Computed values

formula & system & method & theoretical band gap [eV] \\
\hline
CrNbSe4 & sheet & HSEsol & 0.00 \\